r²SCAN gives Cu2CdSnSe3S (Cm) a highest zone-center phonon frequency of the computed cell of 309.3 cm⁻¹ and a mixing enthalpy with respect to I-42m Cu2CdSnSe4 and I-42m Cu2CdSnS4 of 1.990 meV/atom.
GGA-PBEsol predicts that ZnCdSb2P2 (P1, no. 1) has a highest zone-center phonon frequency of the computed cell of 411.5 cm⁻¹ and a mixing enthalpy with respect to C2 CdSbP and C2 ZnSbP of 4.369 meV/atom.
r²SCAN predicts that Ba2Ag2Bi2SeS5 (Pm, no. 6) has a highest zone-center phonon frequency of the computed cell of 252.7 cm⁻¹ and a mixing enthalpy with respect to P21/m BaAgBiSe3 and P21/m BaAgBiS3 of 3.074 meV/atom.
r²SCAN gives InGa3NP2As (Pmm2, no. 25) a highest zone-center phonon frequency of the computed cell of 555.6 cm⁻¹ and a mixing enthalpy with respect to Pmm2 In4NP2As and Pmm2 Ga4NP2As of -28.90 meV/atom.
r²SCAN predicts that rutile TiO2 (P42/mnm, no. 136) has a highest zone-center phonon frequency of the computed cell of 811.7 cm⁻¹.
r²SCAN predicts that Zn3CdS4 (P-43m) has a highest zone-center phonon frequency of the computed cell of 323.6 cm⁻¹ and a mixing enthalpy with respect to F-43m ZnS and F-43m CdS of 17.21 meV/atom.
MACE-MPA-0 (machine-learned potential) predicts that Ba2MgCd3Sb4 (C222, no. 21) has a highest zone-center phonon frequency of the computed cell of 202.0 cm⁻¹ and a mixing enthalpy with respect to I4/mmm BaMg2Sb2 and I4/mmm BaCd2Sb2 of -3.851 meV/atom.
HSE06+D3(BJ) gives GeS2 (P21/c, no. 14) a highest zone-center phonon frequency of the computed cell of 449.7 cm⁻¹.
GGA-PBEsol predicts that Ga3AsN2 (Cmc21, no. 36) has a highest zone-center phonon frequency of the computed cell of 597.4 cm⁻¹ and a mixing enthalpy with respect to P63mc GaN and P63mc GaAs of 154.9 meV/atom.
r²SCAN predicts that Cu4In3AuSn4 (I-42m) has a highest zone-center phonon frequency of the computed cell of 186.6 cm⁻¹.
HSE predicts that Ba2AlGa3Te8 (P-42m, no. 111) has a highest zone-center phonon frequency of the computed cell of 327.5 cm⁻¹ and a mixing enthalpy with respect to P4/nbm BaAl2Te4 and P4/nbm BaGa2Te4 of 0.372 meV/atom.
vdW-DF3-opt2 predicts that K4H3Br (Pmmm, no. 47) has a highest zone-center phonon frequency of the computed cell of 688.9 cm⁻¹.